crystal, system, method, remark, result
amorphous Al2O3 with 7.2 OH/nm², "reaction O-H* + MoO2Cl2 → O-MoO2Cl* + HCl at a full inhibitor layer of tris(dimethylamino)(methyl)silane (bound by SiMe(NMe2)3 + H* → SiC5H15N2* + C2H7N; 1.8 per nm²), less one molecule per cell,, 1.11 nm² surface unit cell", rev-vdW-DF2//r²SCAN+rVV10, not checked against measurements; one patch of a glass that a learned potential made; other bonds change too; the slab has a lower form, transition-state energy (relative to the separated reactants) -0.85 eV; activation barrier (from the adsorbed state) 0.38 eV; reaction energy (from the separated reactants to the adsorbed products) -1.41 eV; reaction energy (from the separated reactants to the separated products) -0.70 eV
amorphous SiO2 with one OH group to six Si (modelled as Si36O75H6), "reaction Si-OH + NH3 → Si-NH2 + H2O of one molecule with one Si-OH bond, at one 1.62 Å bond picked for a low product, with the attacked Si bonded to 4 O, and the leaving O to 1 H and 1 Si at an angle of 114° to the bond", rev-vdW-DF2 on r²SCAN+rVV10 geometries, "barely checked against measurements; the glass is a bond-switching model; probably about 0.2 eV too low, to judge by coupled cluster on molecules; the highest of 2 saddles", transition-state energy (relative to the free gas and the empty glass) 1.11 eV
TiN(100) (clean surface), "reaction RuCp2 → C10H9Ru* + H* (by C-H scission, on the surface's metal atoms; RuCp2 = bis(cyclopentadienyl)ruthenium) at a full inhibitor layer of bis(dimethylamino)dimethylsilane (bound by SiMe2(NMe2)2 → SiC4H12N* + C2H6N*; 1.1 per nm²), 1.78 nm² surface unit cell", optB88-vdW//r²SCAN+rVV10, not checked against measurements, "transition-state energy (relative to the separated reactants) 1.16 eV; shift of the transition-state energy by the inhibitor (inhibited less uninhibited surface, each at its best site) 0.49 eV; reaction energy (from the separated reactants to the adsorbed products) 0.24 eV"
clean Ru(0001), "reaction HfCp(NMe2)3 → Hf(C5H5)(NMe2)2* + NMe2* (HfCp(NMe2)3 = (cyclopentadienyl)tris(dimethylamido)hafnium) at a full inhibitor layer of bis(dimethylamino)dimethylsilane (bound by SiMe2(NMe2)2 → SiC6H17N2* + ½ H2; 1.9 per nm²), 1.57 nm² surface unit cell", rev-vdW-DF2//r²SCAN+rVV10, "not checked against measurements; an unconfirmed saddle; the inhibitors move aside, over an unknown barrier", "transition-state energy (relative to the separated reactants) 2.32 eV; activation barrier (from the adsorbed state) 2.98 eV; shift of the transition-state energy by the inhibitor (inhibited less uninhibited surface, each at its best site) 4.10 eV"
non-crystalline Y2Si2O7, "reaction Y-O + H2O → Y-OH + H-O of one molecule with one Y-O bond, one scissile bond of 2.32 Å picked for a low-energy TS, attacked Y centre bearing 8 O, departing O bearing 1 Si and 2 Y at 100° and 163° to the scissile bond", PBE0-D3(BJ) on r²SCAN+rVV10 geometries, "barely checked against measurements; a learned potential made the glass; other bonds change too; probably about 0.2 eV too low, to judge by coupled cluster on molecules; the search is unsure in glasses with a metal; the attacked bond doesn't fully break", transition-state energy (relative to the free gas and the empty glass) -1.06 eV; activation barrier (from the molecule's lowest state beside the bond) 0.57 eV
clean W(110), "reaction Hf(NMe2)4 → C8H23HfN4* + H* (by C-H scission; Hf(NMe2)4 = tetrakis(dimethylamido)hafnium) at a full inhibitor layer of chlorotrimethylsilane (bound by SiMe3Cl → SiC3H9* + Cl*; 2.0 per nm²), less one molecule per cell,, 1.48 nm² surface unit cell", r²SCAN+rVV10, "not checked against measurements; an unconfirmed saddle; the inhibitors move aside, over an unknown barrier", "transition-state energy (relative to the separated reactants) -2.01 eV; activation barrier (from the adsorbed state) 0.41 eV; shift of the transition-state energy by the inhibitor (inhibited less uninhibited surface, each at its best site) 1.61 eV"
amorphous SiO2 with 4.1 OH/nm², "reaction O-[C4H12NSi]* + Hf(MeCp)2Me(OMe) → O-Hf(MeCp)2(OMe)* + [C4H12NSi]Me (Hf(MeCp)2Me(OMe) = methoxo(methyl)bis(methylcyclopentadienyl)hafnium) at a full inhibitor layer of bis(dimethylamino)dimethylsilane (bound by SiMe2(NMe2)2 + H* → SiC4H12N* + C2H7N; 2.1 per nm²), less one molecule per cell,, 1.45 nm² surface unit cell", ωB97M-V//r²SCAN+rVV10, "not checked against measurements; a higher saddle may lie on the way; from a constrained structure, not a true saddle; one patch of a glass that a learned potential made; the reference layer relaxed to a lower form; the slab has a lower form", transition-state energy (relative to the separated reactants) 1.87 eV; activation barrier (from the adsorbed state) 2.92 eV
"a-SiCN:H (39 at.% H, Si36N22C28H54)", "reaction Si-CH3 + HBr → Si-Br + CH4 of one molecule with one Si-CH3 bond, 3 typical bonds, averaged", PBE0-D3(BJ) on r²SCAN+rVV10 geometries, "barely checked against measurements; the glass is a bond-switching model; probably about 0.2 eV too low, to judge by coupled cluster on molecules; at some sites a higher saddle may lie on the way", transition-state energy (relative to the free gas and the empty glass) 1.00 eV; activation barrier (from the molecule's lowest state beside the bond) 1.26 eV
amorphous TiO2 with 4.1 OH/nm², "reaction [C5H13O2Si]* + Ru(tmm)(CO)3 → [C5H13O2Si]Ru(tmm)(CO)2* + CO (Ru(tmm)(CO)3 = tricarbonyl(trimethylenemethane)ruthenium) at a full inhibitor layer of trimethoxy(propyl)silane (bound by Si(nPr)(OMe)3 + H* → SiC5H13O2* + CH4O; 2.0 per nm²), less one molecule per cell,, 1.46 nm² surface unit cell", rev-vdW-DF2//r²SCAN+rVV10, not checked against measurements; one patch of a glass that a learned potential made, transition-state energy (relative to the separated reactants) 1.39 eV; activation barrier (from the adsorbed state) 2.07 eV; reaction energy (from the separated reactants to the adsorbed products) 1.01 eV; reaction energy (from the separated reactants to the separated products) 1.12 eV
clean Cu(111), "reaction C4H9S* + NH3 → BuSH + NH2* at a full inhibitor layer of butanethiol (bound by BuSH → C4H9S* + ½ H2; 6.1 per nm²), 1.48 nm² surface unit cell", optB88-vdW//r²SCAN+rVV10, r2SCAN+rVV10 missed its lab check on layers' densities and losses; a higher saddle may lie on the way, transition-state energy (relative to the separated reactants) 1.49 eV
"BPSG (Si28B6P4O75 model, Si:B:P = 14:3:2)", "reaction P=O + H2O → P(OH)-OH of one molecule with one P=O bond, for one 1.45 Å P=O bond chosen for a low-energy transition state, attacked P bonded to 4 O, double-bonded O to 1 P", r²SCAN+rVV10, "barely checked against measurements; the glass is a bond-switching model; other bonds change too; probably about 0.2 eV too low, to judge by coupled cluster on molecules; the highest of 2 saddles; a higher saddle may lie on the way", transition-state energy (relative to the free gas and the empty glass) 0.59 eV
non-crystalline HfO2, "reaction Hf-O + H2O → Hf-OH + H-O of one molecule with one Hf-O bond, attack on the Hf of an HfO6 unit at one 2.08 Å bond chosen for a low saddle point, leaving O shared by 3 Hf at 106° and 147° to that bond", PBE0-D3(BJ) on r²SCAN+rVV10 geometries, "barely checked against measurements; a learned potential made the glass; other bonds change too; probably about 0.2 eV too low, to judge by coupled cluster on molecules; the search is unsure in glasses with a metal; the attacked bond doesn't fully break", transition-state energy (relative to the free gas and the empty glass) -0.70 eV; activation barrier (from the molecule's lowest state beside the bond) 0.50 eV
"Cu native-oxide surrogate, Cu2O(100) with 5.6 bridging OH per square nanometer", "reaction [C2H5O]* + Ru(EtCp)2 → EtCp* + [C2H5O]Ru(EtCp) (Ru(EtCp)2 = bis(ethylcyclopentadienyl)ruthenium) at a full inhibitor layer of ethanol (bound by EtOH + OH* → C2H5O* + H2O; 5.6 per nm²), less one molecule per cell,, 1.43 nm² surface unit cell", rev-vdW-DF2//r²SCAN+rVV10, "not checked against measurements; from a constrained structure, not a true saddle", transition-state energy (relative to the separated reactants) 4.27 eV; activation barrier (from the adsorbed state) 4.85 eV
non-crystalline GeO2, "reaction Ge-O + H2O → Ge-OH + H-O of one molecule with one Ge-O bond, one typical bond, r = 1.75 Å, θ(Ge–O–Ge) = 122°, nearest neighbors of attacked Ge: 4 O, of leaving O: 2 Ge", r²SCAN+rVV10, "barely checked against measurements; a learned potential made the glass; probably about 0.2 eV too low, to judge by coupled cluster on molecules; the attacked bond doesn't fully break", transition-state energy (relative to the free gas and the empty glass) 0.74 eV
organosilicate glass (SiCOH) with two methyl groups to three Si (modelled as Si27C18O45H54), "reaction Si-O + CH3OH → Si-OCH3 + H-O of one molecule with one Si-O bond, lowest found in a search over such bonds", r²SCAN on r²SCAN+rVV10 geometries, "barely checked against measurements; the glass is a bond-switching model; probably about 0.2 eV too low, to judge by coupled cluster on molecules", transition-state energy (relative to the free gas and the empty glass) 1.03 eV
"hydroxylated hexagonal La2O3(0001), with 10.0 OH per nm²", "reaction O-H* + HfCl4 → O-HfCl3* + HCl, 1.20 nm² cell", ωB97M-V//r²SCAN+rVV10, "r2SCAN+rVV10 missed its lab check on barriers; a higher saddle may lie on the way; other bonds change too; the saddle may be that of another motion; the slab has a lower form; the surface has many forms, and lower ones may exist", transition-state energy (relative to the separated reactants) -2.63 eV
a-Si3N4 slab terminated by NH2 (4.3 nm⁻²) and NH (4.3 nm⁻²), "reaction [C2H3O2]* + Hf(NO3)4 → NO3* + [C2H3O2]Hf(NO3)3 at a full inhibitor layer of acetic acid (bound by AcOH + NH2* → C2H3O2* + NH3; 4.3 per nm²), less one molecule per cell,, 1.16 nm² surface unit cell", optB88-vdW//r²SCAN+rVV10, "not checked against measurements; from a constrained structure, not a true saddle; its edge-sharing tetrahedra may be unusually reactive; one patch of a glass that a learned potential made; the slab has a lower form", transition-state energy (relative to the separated reactants) 0.60 eV; activation barrier (from the adsorbed state) 2.10 eV
OSG network (SiCOH) of composition Si32C16O48H32 whose bridging units are 25% CH2, "reaction Si-C + NH3 → Si-NH2 + H-C of one molecule with one Si-C bond, single site chosen for a low-energy product: bond length 1.84 Å, Si under attack with 3 O and 1 C neighbors, departing C with 2 H and 2 Si neighbors and angles to the bond of 106°, 111° and 117°", r²SCAN on r²SCAN+rVV10 geometries, "barely checked against measurements; the glass is a bond-switching model; probably about 0.2 eV too low, to judge by coupled cluster on molecules", transition-state energy (relative to the free gas and the empty glass) 2.10 eV; activation barrier (from the molecule's lowest state beside the bond) 2.37 eV
"amorphous Si2N2O with 1.7 NH2, 3.4 OH and 3.4 NH per nm²", "reaction Ru(tmm)(CO)3 → Ru(tmm)(CO)2* + CO (Ru(tmm)(CO)3 = tricarbonyl(trimethylenemethane)ruthenium) at a full inhibitor layer of (dimethylamino)trimethylsilane (bound by SiMe3(NMe2) + H* → SiC3H9* + C2H7N; 2.5 per nm²), 1.18 nm² cell", ωB97M-V//r²SCAN+rVV10, "not checked against measurements; a spectator ligand has slipped on or left its metal; from a constrained structure, not a true saddle; its edge-sharing tetrahedra may be unusually reactive; one patch of a glass that a learned potential made; the slab has a lower form", "transition-state energy (relative to the separated reactants) 2.06 eV; activation barrier (from the adsorbed state) 2.61 eV; shift of the transition-state energy by the inhibitor (inhibited less uninhibited surface, each at its best site) 1.17 eV"
"amorphous SiBCN (hydrogen content 8 at.%, cell composition Si28B24N54C8H10)", "reaction Si-C + NH3 → Si-NH2 + H-C of one molecule with one Si-C bond, attack on Si bonded to 3 N and 1 C, cleaving one typical 1.88 Å bond to C that carries 1 B and 3 Si, at 77°, 99° and 115° to that bond", rev-vdW-DF2 on r²SCAN+rVV10 geometries, "barely checked against measurements; the glass is a bond-switching model; other bonds change too; this glass's gap and easiest reactions may be those of defects; probably about 0.2 eV too low, to judge by coupled cluster on molecules; the highest of 2 saddles; the H passes by way of another atom; a higher saddle may lie on the way; the search may have missed a lower form; counted from a lower form of the glass", transition-state energy (relative to the free gas and the empty glass) 2.86 eV
clean Co(0001), "reaction HfCl4 → HfCl3* + Cl* at a full inhibitor layer of 3-hexyne (bound by hexyne → C6H9* + ½ H2; 3.4 per nm²), less one molecule per cell,, 1.47 nm² surface unit cell", r²SCAN+rVV10, not checked against measurements; the top may be a constrained point on the way into the layer, "transition-state energy (relative to the separated reactants) -0.62 eV; shift of the transition-state energy by the inhibitor (inhibited less uninhibited surface, each at its best site) 1.45 eV"
non-crystalline HfSiO4, "reaction Si-O + H2O → Si-OH + H-O of one molecule with one Si-O bond, attack at the Si of one SiO4 unit, 1.68 Å bond picked for low final-state energy, leaving O shared by 2 Si with a bridging angle of 130°", PBE0-D3(BJ) on r²SCAN+rVV10 geometries, "barely checked against measurements; a learned potential made the glass; other bonds change too; probably about 0.2 eV too low, to judge by coupled cluster on molecules; the search is unsure in glasses with a metal", transition-state energy (relative to the free gas and the empty glass) 2.05 eV
clean Mo(110), "reaction MoO2Cl2 → MoO2Cl* + Cl* at a full inhibitor layer of methanesulfonic acid (bound by MeSO3H → CH3SO3* + ½ H2; 5.9 per nm²), less one molecule per cell,, 1.54 nm² surface unit cell", r²SCAN+rVV10, "not checked against measurements; its electronic state is in doubt; the inhibitors move aside, over an unknown barrier; the reference layer relaxed to a lower form", transition-state energy (relative to the separated reactants) -0.79 eV; activation barrier (from the adsorbed state) 0.55 eV
non-crystalline SrTiO3, "reaction Ti-O + H2O → Ti-OH + H-O of one molecule with one Ti-O bond, one site chosen for a low-lying TS, bond length 1.8 Å, attacked Ti neighbors: 5 O, leaving O neighbors: 1 Ti + 3 Sr, angles to the bond: 100°, 100°, 106°", PBE0-D3(BJ) on r²SCAN+rVV10 geometries, "barely checked against measurements; a learned potential made the glass; other bonds change too; probably about 0.2 eV too low, to judge by coupled cluster on molecules; the search is unsure in glasses with a metal; the attacked bond doesn't fully break; a higher saddle may lie on the way", transition-state energy (relative to the free gas and the empty glass) -0.64 eV
"AlN(0001) with every outermost Al atom capped, 75% by NH2 and 25% by NH3", "reaction N-H* + Hf(NO3)4 → N-Hf(NO3)3* + HNO3, 1.00 nm² surface unit cell", ωB97M-V//r²SCAN+rVV10, r2SCAN+rVV10 missed its lab check on barriers; a higher saddle may lie on the way; the polar slab has an unscreened field, transition-state energy (relative to the separated reactants) 1.10 eV